Be₂SnGeP₄ [P222₁] by r2SCAN+rVV10 => modulus of rigidity (G) 62 GPa, Young's modulus (Y) 149 GPa
Y₆Nb₂₁C₂₆ [Fm3̄m] by r²SCAN => modulus of rigidity (G) 173 GPa, Young's modulus (Y) 422 GPa